Simulation summary

The (100) face of Nb2Ti3C5 [C2/m] (d_slab = 8.9 Å) was studied in DFT-r2SCAN, where its work function equals 3.91 eV.
The (010) face of Ti2Ta2Zn [Fmmm] (d_slab = 6.5 Å) was studied in DFT-r2SCAN, where its work function equals 4.45 eV.
Within optB86b-vdW, the point defect I_S (site 1 of 2) in a sheet of Pt3TeS4Se (1 of 16 replaced) (remark: doubtful) is found to have a work function of 4.39 eV.
Within DFT-PBEsol, the (010) surface of TiV2C [Cmcm] (13.0 Å film) is found to have a work function of 4.00 eV.
Within DFT-PBEsol, the (11-20) face of AuIn2Sn2Sb [R-3m] (d_slab = 10.7 Å) is found to have a work function of 4.19 eV.
Within MS-B86bl, a (10-10) thin film of ScInTe2 (approximately 11 Å thick, indexed in the ordered unit cell, with Tl on the outermost In sites) is found to have a work function of 3.40 eV.
Within WC, the (110) face of Ru2NiAl3 [P4/mmm] (d_slab = 8.4 Å) is found to have a work function of 4.75 eV.
The (001) face of Sr8Ca [I4/mmm] (d_slab = 5.9 Å) was studied in DFT-PBEsol, where its work function equals 2.41 eV.
The (010) face of MoAs2 [C2/m] (d_slab = 6.6 Å) was studied in DFT (LDA), where its work function equals 4.68 eV.
The (100) face of Hf2Ti4In3 [C2/m] (d_slab = 13.8 Å) was studied in HSEsol, where its work function equals 3.99 eV.
The (010) surface of Mg4La2IrRh [Amm2] (8.3 Å film) was studied in r2SCAN+SOC, where its work function equals 3.24 eV.
A (001) film of IrSbAs (about 9 Å thick (on the ordered crystal's own axes)) was studied in HSE12, where its work function equals 4.73 eV.
Within DFT (LDA), the (001) face of ZrB12 [Fm-3m] (d_slab = 7.4 Å) is found to have a work function of 5.64 eV.
Within DFT-HSE06, Br substituting for Se (2-fold site) in a sheet of SbGaSe2Te (1 in 8) (remark: doubtful) is found to have a work function of 5.07 eV.
The (010) face of HfRhSi [Pnma] (d_slab = 7.8 Å) was studied in DFT (LDA), where its work function equals 4.35 eV.
The (010) face of VNi2Ge [P21/m] (d_slab = 7.6 Å) was studied in DFT-r2SCAN, where its work function equals 4.60 eV.
The (100) surface of CaRuRhC2 [I-4m2] (11.1 Å film) was studied in DFT-r2SCAN, where its work function equals 4.70 eV.
Within r2SCAN+D3(BJ)+SOC, the neutral point defect V_Se (site 1 of 5) in a sheet of Hf2TaSSe5 (calculated in a cell of 27 atoms) is found to have a work function of 4.93 eV.
Within WC, the (11-20) surface of Y2TeS [R3m] (4.0 Å film) is found to have a work function of 3.44 eV.
Within vdW-DF-cx, the (11-20) face of Nb4V2Mo3 [P-3m1] (d_slab = 6.7 Å) is found to have a work function of 4.28 eV.
The (100) surface of HfCoSi [P4/nmm] (9.2 Å film) was studied in DFT-r2SCAN, where its work function equals 4.04 eV.
The (100) face of NiSi2P3 [Imm2] (d_slab = 7.0 Å) was studied in WC (remark: doubtful), where its work function equals 5.25 eV.
Within DFT (LDA), the (110) face of TiMnIrZn [F-43m] (d_slab = 6.3 Å) (remark: doubtful) is found to have a work function of 4.75 eV.
Within DFT-r2SCAN, the (001) face of NiCu3 [Pmmn] (d_slab = 8.6 Å) is found to have a work function of 4.88 eV.